At the r²SCAN level, Y₂ThFeC₃ (P4/mmm, No. 123) shows a formation energy of -0.28 eV/atom.
At the r²SCAN level, Sc₂Fe₃Si₃ (Cmmm, No. 65) (remark: the magnetic order is undecided) shows a magnetic moment of 0.00 μB/atom.
According to r2SCAN+rVV10, W₄S₉ (Amm2, No. 38) (nonmagnetic calculation) has a formation energy of -0.74 eV/atom.
At the r²SCAN level, BaPdAl₂O₅ (Pmmn, No. 59) shows a density of 4.48 g/cm³, an energy above competing phases of 140 meV/atom and a cohesive energy of 5.64 eV/atom.
At the r2SCAN+rVV10 level, HgCd₄Te₅ (R3m, No. 160) shows a shear modulus of 14 GPa and a Young's modulus of 37 GPa.
At the r2SCAN+U level, LiFe(SO₄)F (P1, No. 1) (remark: the magnetic order is undecided) shows a magnetic moment of 0.12 μB/atom.
According to r²SCAN, the (10-11) surface of CeBi3Ir4O14 (R-3m) has a surface energy of 1.17 J/m2.
At the r²SCAN level, K₃CrH₇ (Fmm2, No. 42) shows a gain of a spin spiral over the lowest collinear order of 0.0 meV per magnetic atom, an angle from collinear of the spiral's nearest spins that turn of 0.00 ° and a twist of the spin spiral of 0 ° per nm.
According to r²SCAN, LuCoC (P4₂/mmc, No. 131) has a magnetic moment of 0.00 μB/atom.
At the r2SCAN+U level, CuPdO₂ (Cmme, No. 67) shows a bulk modulus of 172 GPa.
At the RPBE against the same mixture relaxed again level, Th₂TeS (P6₃/mmc, No. 194) (compare: mixture) shows an energy in RPBE above the mixture of its competing phases of 16 meV per atom.
According to r2SCAN+rVV10, IrSb₂O₅ (Pc, No. 7) has a formation energy of -1.26 eV/atom.
According to r2SCAN+rVV10 fit to orders, Monte Carlo, Cr₂Se₂S (C2/c, No. 15) has a Curie temperature by the fit to orders of 296 K.
According to r²SCAN, V2Ni (P4/nmm) has a volume of 12.2 Å³/atom.
According to r²SCAN, RuIr₂O₆ (P4₂/mnm, No. 136) has a largest atomic moment of 0.55 μB, a magnetisation of 0.03 T, a size of the spin polarisation at Fermi level of 3 % and a lead of parallel spins over the best other order of 11 meV per magnetic atom.
At the r2SCAN+U level, V₂SiO₆ (P4₂/mnm, No. 136) shows a volume of 9.1 Å³/atom.
According to r²SCAN, Ta₂ON₂ (Pmn2₁, No. 31) has a formation energy of -1.81 eV/atom.
According to r2SCAN+U, LaMnHfO₅ (Pna2₁, No. 33) has a calculated band gap of 1.43 eV.
At the r2SCAN+U level, Ni₂SiO₅ (P-1, No. 2) shows a density of 4.83 g/cm³ and an energy above competing phases of 108 meV/atom.
At the r²SCAN level, CoPt4Be3 (P4/mmm) shows a bulk modulus of 222 GPa.
At the PBEsol+DMFT at 600 K with a fixed double counting, paramagnetic level, Fe₅Co₄Ge (R-3m, No. 166) (double counting: fixed, bands: pbesol, kelvin: 600) shows a paramagnet's gap by DMFT of 0.0 eV, a paramagnet's largest lasting local moment along one axis by DMFT of 2.47 μB and a largest instantaneous local moment along one axis by DMFT of 2.70 μB.
At the r2SCAN+rVV10 level, MoPt₃P₅ (Pca2₁, No. 29) shows a density of 9.97 g/cm³, an energy above competing phases of 129 meV/atom, a cohesive energy of 5.28 eV/atom and a states at Fermi level of 0.14 per eV per atom.
According to r²SCAN, Li3GeS2 (P-3m1) has a formation energy of -1.18 eV/atom.
At the PBEsol+DMFT at 600 K with a fixed double counting, paramagnetic level, ThFe₂Ge₂ (I4/mmm, No. 139) (double counting: fixed, bands: pbesol, kelvin: 600) shows a paramagnet's gap by DMFT of 0.0 eV, a mass enhancement by DMFT of 1.94, an electronic heat capacity coefficient γ by DMFT, per formula unit of 28.8 mJ/(mol K²), a paramagnet's largest lasting local moment along one axis by DMFT of 0.94 μB and a largest instantaneous local moment along one axis by DMFT of 2.00 μB.
According to r²SCAN, YGeO₃ (P2₁/m, No. 11) (nonmagnetic calculation) has a density of 4.85 g/cm³ and a cohesive energy of 6.07 eV/atom.
At the r2SCAN+rVV10 level, SbTeBr (Pnma, No. 62) shows a volume of 32.8 Å³/atom.
According to r2SCAN+U, MgCoO3 (P-1) has a density of 4.65 g/cm³ and an energy above competing phases of 97 meV/atom.
According to HSE06, LaAl₇V₆O₁₈ (R-3, No. 148) has a Young's modulus in HSE06 of 275 GPa, a shear modulus in HSE06 of 109 GPa and a bulk modulus of 192 GPa.
At the r²SCAN level, SrAlSbO4 (P4/nmm) shows a formation energy of -2.53 eV/atom.
According to r²SCAN, Zr2TaW2C3 (I4/mmm) has a magnetic moment of 0.00 μB/atom.
At the r²SCAN level, Co₂MnGe (Fm-3m, No. 225) shows a bulk modulus of 212 GPa.
According to r²SCAN, the (131) surface of V4Mn2C5 (C2/m) has a work function of 4.32 eV.